First-principles data

We ran r²SCAN+U on the (110) Co$_{2}$FeO$_{4}$ surface (Imma, No. 74) (outermost layer a half-occupied layer of Co, subsurface CoFeO$_{4}$, from the bulk band edges) and found that its EA is 3.71 eV. When a Mg atom occupying a Ga lattice site (Mg$_\text{Ga}$) in Lu$_{3}$Ga$_{5}$O$_{12}$ garnet (on the 16a site, fractional coordinates 0, 0, 0) is calculated with r²SCAN with HSE06 band edges (remark: further charges may be stable), the zero-phonon transition energy for electron capture by the q = 0 defect is 4.18 eV, the Franck–Condon shift for electron capture at charge 0 is 1.19 eV, the average phonon energy for electron capture in charge state 0 is 54 meV, the lower limit of the Huang-Rhys parameter for electron capture at q = 0 is 22.1, the classical activation energy for non-radiative electron capture by a centre of charge 0 is 1.87 eV and the PL peak position for radiative electron capture by the 0 charge state is 2.99 eV. We ran r²SCAN with HSE06 band edges on a F atom occupying a S lattice site (F$_\text{S}$) in CdGaAsS (R3m, No. 160) and found that its emission linewidth at room temperature for hole capture by the -1 charge state is 0.37 eV. When the (10$\bar{1}$0) SrPdAu$_{4}$ surface (P$\bar{6}$m2, No. 187) (outermost layer a half-occupied layer of Au, subsurface 2 Au) is calculated with r2SCAN, the E$_{vac}$ − E$_{F}$ is 5.01 eV. When O on P's site in Be2Si2AsP3 (C2) (site 2b at 0 0.23 0.5) is calculated with r²SCAN with HSE06 band edges, the zero-phonon line energy E$_{ZPL}$ for capture of a hole by the defect with charge 0 is 1.12 eV, the Franck-Condon shift d$_{FC}$ for capture of a hole by a center of charge 0 is 0.67 eV, the average vibrational quantum for hole capture by a center of charge 0 is 26 meV, the lower-bound estimate of the Huang–Rhys parameter S for hole trapping in charge state 0 is 26.2 and the classical barrier ΔE$_{b}$ for non-radiative hole capture in the 0 charge state is 0.07 eV. When a vacancy on the S sublattice (V$_\text{S}$) in Ag$_{7}$PS$_{6}$ (P2$_{1}$3, No. 198) (on the 4a site, fractional coordinates 0.97, 0.97, 0.97) is calculated with r²SCAN with HSE06 band edges, the (2+/0) defect level above the top of the valence band is 0.60 eV and the (2+/0) defect level below the bottom of the conduction band is 1.36 eV. When the (01-12) surface of Ca2LaAg2Al7 (R-3m) (ending in AgAl2 over Ca) is calculated with r2SCAN, the E$_{vac}$ − E$_{F}$ is 3.66 eV. When a vacancy on the W sublattice next to a Mo atom occupying a W lattice site (V$_\text{W}$–Mo$_\text{W}$) in 2H-WS$_{2}$ is calculated with r2SCAN (remark: Mo_W–v_W(-3) may not be converged), the (2-/3-) defect level above the top of the valence band is 1.15 eV.